DFT results

a-InGaZnO4 (low density, 4.75 g/cc), Ga atom (bonded to 4 O at 1.83 to 1.93 Å), undefected host, quenched structure no. 2 by r2SCAN with semicore states (remark: such values missed their lab check; a learned potential made the glass) => quadrupole coupling C_Q of ⁷¹Ga 26.1 MHz
gas-phase dissociative electron attachment e⁻ + Ni(EtCp)(OH) → Ni(OH) + EtCp⁻ by ωB97M-V//ωB97X-D3(BJ) (remark: not checked against measurements) => thermochemical threshold energy at 0 K 1.73 eV
crystalline InP (F-43m) containing 6.25 S_P impurities per hundred P sites (1.2×10²¹ cm⁻³), periodic dopant array, charge state q = 0, cell fixed to the undoped r2SCAN+rVV10 lattice, no SOC by DFT (r2SCAN) (remark: not checked against measurements) => shift of the valence band edge on doping (aligned at the host's cores) -0.122 eV, spectral weight kept by the valence band edge 96 %, share of the valence band edge on S 2.4 %, shift of the conduction band edge on doping (aligned at the host's cores) -0.194 eV, spectral weight kept by the conduction band edge 96 %, share of the conduction band edge on S 3.1 %
OH-terminated amorphous SiO2 (4.1 OH nm⁻²), reaction O-H* + Ru(dmbd)(CO)3 → O-Ru(CO)3(dmbd·H)* (Ru(dmbd)(CO)3 = tricarbonyl(2,3-dimethylbutadiene)ruthenium) at a full inhibitor layer of trimethoxy(propyl)silane (bound by Si(nPr)(OMe)3 + H* → SiC5H13O2* + CH4O; 2.8 per nm²), less one molecule per cell,, 1.45 nm² of surface per supercell by optB88-vdW//r2SCAN+rVV10 (remark: not checked against measurements; an unconfirmed saddle; one patch of a glass that a learned potential made; the slab has a lower form) => transition-state energy (relative to the separated reactants) 0.85 eV, activation barrier (from the adsorbed state) 2.04 eV
AlN, B dopant on a N site, q = -2, n_def = 1 × 10²⁰ cm⁻³, no scattering by free carriers by PBEsol (partly with r2SCAN force constants) + T-matrix and Boltzmann transport (remark: the same calculation in r2SCAN missed its lab check on dopants that give free carriers; the defect's scattering is probably a little low; the change in the bonds probably reaches beyond the atoms calculated) => mean phonon-defect scattering rate from the force-constant change alone (2 THz) 1.0 ns⁻¹, mean phonon-defect scattering rate from the force-constant change alone (3 THz) 48 ns⁻¹, mean phonon-defect scattering rate from the force-constant change alone (4 THz) 23 ns⁻¹, mean phonon-defect scattering rate from the force-constant change alone (6 THz) 86 ns⁻¹, mean phonon-defect scattering rate from the force-constant change alone (8 THz) 89 ns⁻¹, mean phonon-defect scattering rate from the force-constant change alone (12 THz) 91 ns⁻¹
interstitial H in amorphous In-Ga-Zn oxide (In:Ga:Zn = 1:1:2), 162-atom sample no. 7, Fermi level at the conduction band minimum, against ½H2 by HSE06 (relaxed in HSE06) (remark: a learned potential made the glass; not checked against measurements) => formation energy at the most stable site (charge -1, counting only the hydride at -1) 0.51 eV
an adlayer of CH3 on Rh(111), 1.01 nm² cell by rev-vdW-DF2 (remark: a forced packing, past saturation) => mean adsorption energy per adsorbate (negative if bound) (10.9 per nm²) -1.59 eV, mean adsorption energy per adsorbate (negative if bound) (11.9 per nm²) -1.40 eV
the aqueous cleavage of the Si-N bond of SiF3-N(SiH3)2 (a cluster model of silicon nitride) by NH2O⁻, 3 further explicit waters, etchant at 1 mol/L, associative path by ωB97M-V/SMD//B3LYP-D4 (remark: this method missed its lab check) => electronic energy of the reactant complex relative to the separated reactants 241.9 kJ/mol, electronic energy of the first intermediate relative to the separated reactants (adduct) -92.8 kJ/mol, electronic energy of the second transition state relative to the separated reactants (Si-O forms and H transfer) -82.3 kJ/mol, electronic energy of the second intermediate relative to the separated reactants (adduct) -158.3 kJ/mol, electronic energy of the third transition state relative to the separated reactants (Si-N breaks) -135.7 kJ/mol, electronic energy of the third intermediate relative to the separated reactants (adduct) -167.2 kJ/mol
amorphous InGaZnO_x (In/Ga/Zn molar ratio 5/1/6), Zn atom (bonded to 4 O at 1.93 to 1.99 Å), undefected host, quenched structure no. 3 by r2SCAN with semicore states (remark: such values missed their lab check; a learned potential made the glass) => quadrupole coupling C_Q of ⁶⁷Zn 23.3 MHz
the reaction RuCp2(g) + CH3OH(g) → Ru(s) + 2 CpH(g) + HCHO(g) by r2SCAN+rVV10//rev-vdW-DF2 (remark: this method missed its lab check, putting depositions too far uphill) => electronic reaction energy 1.49 eV, reaction free energy with each gas at 1 bar (200 °C) 0.45 eV, reaction free energy with each gas at 1 bar (300 °C) 0.27 eV, reaction free energy with each gas at 1 bar (400 °C) 0.09 eV
isolated slab with 3 metal-atom layers built from bulk P21/c HfO2 in the (101) orientation, no adsorbates by HSE06 on r2SCAN+rVV10 geometries (remark: not checked against measurements; the film left that phase as it relaxed, and what it became depends on the search) => excess energy per surface area (mean of both faces, relative to the crystal) 1.398 J/m², energy relative to the bulk monoclinic (P21/c) phase 1187.3 meV per cation, magnitude of the difference between its faces' vacuum levels 0.00 eV
vacuum-separated Hf0.5Zr0.5O2 (001) slab containing 6 cation planes and constructed from the non-centrosymmetric orthorhombic structure (space group Pca2_1), polar axis c, Hf and Zr in alternate planes, at +3% biaxial strain, with 1 × (OH⁻ added on the positive face and H⁺ added on the negative face) per 28 Å² cell by r2SCAN+rVV10 (remark: not checked against measurements) => in-plane stress along the cell's 5.19 Å edge (of the equally strained bulk crystal, positive if tensile) 12.70 GPa, in-plane stress perpendicular to the cell's 5.19 Å edge (of the equally strained bulk crystal, positive if tensile) 10.90 GPa, in-plane shear stress magnitude along the cell's 5.19 Å edge (of the equally strained bulk crystal) 0.05 GPa
Si (space group Fd-3m, No. 227), V_Si at a 30° Shockley partial, Burgers vector 1/6⟨112⟩, line along ⟨110⟩, glide plane (111), core structure: glide set, with its core atoms paired along the line, one defect per 15.4 Å of line by DFT (r2SCAN) => relaxation volume (in the bulk, charge 0) -21.2 Å³
organosilicate glass (SiCOH) in porous form (methyl:Si = 2:3, cell formula Si27C18O45H54), reaction Si-CH3 + NH3 → Si-NH2 + CH4 of one molecule with one Si-CH3 bond, TS at a single typical site (before reaction: bond length 1.84 Å, Si under attack with 3 O and 1 C neighbors, departing C with 3 H and 1 Si at 109°, 111° and 112° to the bond) by r2SCAN+rVV10 (remark: the glass is a bond-switching model) => imaginary wavenumber with the rest of the glass held still 1135 cm-1, distance from the attacked Si to the leaving C 2.41 Å, distance from the attacked Si to the molecule's N 1.85 Å, distance from the molecule's N to the transferred H 1.16 Å, distance from the leaving C to the transferred H 1.56 Å
adsorbed SiCl2 on the Si-terminated (011) facet of IrSi (axes chosen so that b < a < c) by RPBE//rev-vdW-DF2 (remark: the same calculation in rev-vdW-DF2 missed its lab check; some starts fell apart, so it may be short-lived) => adsorption energy (negative if bound) -2.25 eV, formation energy (against HCl(g), SiH4(g) and H2(g)) -2.33 eV
cubic AsB, Fe dopant on a B site by hybrid DFT (HSE06) (remark: this method missed its lab check on levels) => emission width at 300 K (electron capture at charge 0) 0.22 eV